{"compound": "Mn3Cr5Fe3Si5", "space_group": "R3m", "system": "+3% biaxial strain in (0001), no Poisson relaxation", "method": "r2SCAN", "remark": "doubtful", "spin polarisation near the Fermi level [%]": 28.27, "largest spin moment on one atom [μB]": 3.149, "energy relative to the unstrained cell [meV/atom]": 49.39, "mean in-plane stress, positive in tension [GPa]": 5.657}
{"compound": "Mn6NiBi2", "space_group": "P-62m", "method": "optB88-vdW", "remark": "doubtful", "spin polarisation near the Fermi level [%]": 32.09}
{"compound": "WTi3O8", "space_group": "Immm", "method": "PBEsol", "spin polarisation near the Fermi level [%]": 13.49, "largest spin moment on one atom [μB]": 0.314}
{"compound": "ZrCuF6", "space_group": "Fm-3m", "system": "at the lattice parameters of ZrAuF6", "method": "LAK", "spin polarisation near the Fermi level [%]": -100, "largest spin moment on one atom [μB]": 0.823}
{"compound": "Ba2DyBiO6", "space_group": "Fm-3m", "system": "at 8 gigapascals", "method": "r2SCAN", "spin polarisation near the Fermi level [%]": -97.88, "largest spin moment on one atom [μB]": 4.939}
{"compound": "ScMn2", "space_group": "Fd-3m", "method": "vdW-DF-cx", "spin polarisation near the Fermi level [%]": 21.35}
{"compound": "Mg4CuO5", "space_group": "Immm", "method": "r2SCAN", "spin polarisation near the Fermi level [%]": -99.98, "largest spin moment on one atom [μB]": 0.634}
{"compound": "Ce2CuRuSi2", "space_group": "P-4m2", "system": "-1.5% (001) biaxial strain", "method": "PBEsol", "spin polarisation near the Fermi level [%]": 37.66, "largest spin moment on one atom [μB]": 0.405, "energy relative to the unstrained cell [meV/atom]": 2.665, "mean in-plane stress, positive in tension [GPa]": -1.600}
{"compound": "FePb4", "space_group": "P4/mcc", "method": "HSE06", "spin polarisation near the Fermi level [%]": -8.50, "largest spin moment on one atom [μB]": 3.131}
{"compound": "U2OsC2", "space_group": "I4/mmm", "system": "+2.4% (001) biaxial strain", "method": "PBEsol", "remark": "doubtful", "spin polarisation near the Fermi level [%]": 13.48}
{"compound": "In3TiCu2O6", "space_group": "C2/m", "method": "r2SCAN", "remark": "doubtful", "spin polarisation near the Fermi level [%]": 9.01}
{"compound": "Nb2MoVS8", "space_group": "Pmm2", "method": "r²SCAN+D3(BJ)", "remark": "doubtful", "spin polarisation near the Fermi level [%]": -23.51}
{"compound": "RbTiBr3", "space_group": "P63/mmc", "system": "-0.8% (11-20) biaxial strain", "method": "r2SCAN", "remark": "doubtful", "spin polarisation near the Fermi level [%]": 79.84}
{"compound": "PtCuF4", "space_group": "C2/m", "system": "at the lattice parameters of PtAgF4", "method": "PBEsol", "spin polarisation near the Fermi level [%]": -62.53, "largest spin moment on one atom [μB]": 0.445}
{"compound": "CoAu7Si2", "space_group": "I4/mmm", "method": "PBEsol", "remark": "doubtful", "spin polarisation near the Fermi level [%]": -53.15}
{"compound": "IrCoNi2Al4", "space_group": "Cm", "method": "r2SCAN", "spin polarisation near the Fermi level [%]": -10.54, "largest spin moment on one atom [μB]": 1.175}